Computed values

Crystal, Symmetry, System, Theory, Remark, Substitution energy E_sub [eV]
MgScAlO4, "R3m, rhombohedral", "Sn-for-Al substitution, under +0.5% of biaxial strain in the (0001) plane (on the ordered crystal's own axes), 1 in 4", PBE, doubtful, 5.9
Sn2SSe3, "P3m1, trigonal", "Bi-for-S substitution, 1 in 4", PBEsol+D3(BJ), doubtful: it includes the strain energy of another functional's geometry, 1.3
HfZr3CN3, "Pmmm, orthorhombic", "W-for-Hf substitution, 1 in 4", PBE, doubtful: it includes the strain energy of another functional's geometry, 3.9
TiPtSe2Te2, "P-3m1, trigonal", "Bi-for-Pt substitution, 1 in 4", r²SCAN+D3(BJ), -, 2.2
In2PSb, "R3m, rhombohedral", "Pb-for-In substitution (next to 3 P and 1 Sb), 1 in 14", MACE-MPA-0 (machine-learned potential), -, 0.6
Al4HfZrC5, R3m, "Zn substituting for Al (site 1 of 4), 1 in 12", PET-OMat-S (machine-learned potential), -, 2.7
CuSn3O4, "P4mm, tetragonal", "Ga-for-Sn substitution (site 3 of 3), 1 in 12", SevenNet-0 (machine-learned potential), doubtful: it includes the strain energy of another functional's geometry, 0.3
YRu2Si2, "I4/mmm, tetragonal", "La-for-Y substitution, 1 in 5", r²SCAN, -, 0.3
YSc2N3, "C2/m, monoclinic", "O-for-N substitution (site 2 of 2), 1 in 15", r²SCAN, doubtful: it includes the strain energy of another functional's geometry, -3.2
SrAg4SbBi, "R3m, rhombohedral", "Hg-for-Ag substitution (next to 9 Ag, 1 Bi, 3 Sb and 1 Sr), 1 in 16", r²SCAN, doubtful: it includes the strain energy of another functional's geometry, 0.7
1T-chromium ditelluride, -, "Se-for-Te substitution, 1 in 18", LDA, doubtful: it includes the strain energy of another functional's geometry, -0.5
Mo2SeTe3, "P3m1, trigonal", "As-for-Se substitution, 1 in 4", rev-vdW-DF2, -, 1.1
scandium aluminate, "R3c, rhombohedral", "Ga-for-Al substitution, 1 in 8", LDA, doubtful: it includes the strain energy of another functional's geometry, 3.3
Zn5STe4, R3m, "Ga substituting for Zn (site 2 of 5), 1 in 20", BLYP+D3, doubtful: it includes the strain energy of another functional's geometry, 0.3
Ge2Si, P3m1, "As substituting for Si (site 3 of 4), 1 in 12", PBE, doubtful: it includes the strain energy of another functional's geometry, 0.5
W3MoS8, "Pmm2, orthorhombic", "P-for-S substitution (site 1 of 4), 1 in 16", PBE+rVV10L, doubtful: it includes the strain energy of another functional's geometry, 1.8
WMo3N4, P-3m1, "C substituting for N (next to 6 Mo), 1 in 16", PBEsol, -, 0.6
GaBSb2, "R3m, rhombohedral", "Si-for-Sb substitution (next to 3 B and 1 Ga), 1 in 14", PET-OMat-S (machine-learned potential), -, 0.0
WMoS2Se2, "P-6m2, hexagonal", "Sc-for-Mo substitution, 1 in 4", r²SCAN+rVV10, doubtful: it includes the strain energy of another functional's geometry, -0.1
TiNi3As4, "P-3m1, trigonal", "Ta-for-Ti substitution, 1 in 4", PET-OMat-S (machine-learned potential), -, 1.0
Pb2STe, "R-3m, rhombohedral", "Bi-for-Te substitution, 1 in 7", LAK, doubtful: it includes the strain energy of another functional's geometry, 2.1
SrCaTi2O6, I-42m, "Bi substituting for Ca, 1 in 4", PBEsol, -, 5.3
GaAlN2, "R3m, rhombohedral", "C-for-N substitution (next to 1 Al and 3 Ga), 1 in 14", revPBE+D3(BJ), doubtful: it includes the strain energy of another functional's geometry, 4.1
diniobium carbide, "P-3m1, trigonal", "B-for-C substitution, 1 in 9", MACE-MPA-0 (machine-learned potential), -, 0.4
lithium peroxide, "P-62m, hexagonal", "Cl-for-O substitution (site 2 of 2), 1 in 18", MS2, doubtful: it includes the strain energy of another functional's geometry, 2.2
TiMo3C2N2, "P-3m1, trigonal", "Se-for-C substitution, 1 in 8", PBEsol, -, 2.1
InRu, Pm-3m, "Hf substituting for In, 1 in 16", PET-OMat-S (machine-learned potential), -, -2.5
ZrSnSSe3, Cm, "Nb substituting for Zr (site 2 of 2), 1 in 6", PBE+D3(BJ), -, 1.9
InGaN2, I-42d, "Cd substituting for Ga, 1 in 8", PET-OMat-S (machine-learned potential), -, 3.0
HfTi7N4, "Amm2, orthorhombic", "S-for-N substitution (site 1 of 3), 1 in 8", r²SCAN+rVV10, -, 1.8
CdZnSeS, "I212121, orthorhombic", "As-for-S substitution, 1 in 8", PET-OMAD-S+D3(BJ) (machine-learned potential), -, 2.3
hexagonal cadmium sulfide, -, "In-for-Cd substitution, 1 in 18", SevenNet-l3i5 (machine-learned potential), -, 0.1